hexagonal GaN, Mn_Ga-O_N, charge +1, spin 2, about Cs symmetry, nucleus: Ga with 4 N at 1.93 to 1.95 Å, 3.23 Å from the atom with the most spin, mean of 2 alike; r2SCAN on HSE06 geometries; e²qQ/h for ⁶⁹Ga -3.75 MHz; net spin within the atom's Voronoi cell 0.014 electrons
beta-Ga2O3 in C2/m, Hf_Ga-Zn_Ga, charge +1, spin 1/2, on the Ga site with 4 O at a mean 1.84 Å and the Ga site with 6 O at a mean 2.00 Å, about C1 symmetry, nucleus: Ga with 6 O at 1.92 to 2.06 Å, 2.02 Å from the atom with the most spin; DFT-HSE06 (remark: the sign means little, as η is near 1); e²qQ/h for ⁶⁹Ga 10.1 MHz; asymmetry parameter η 0.98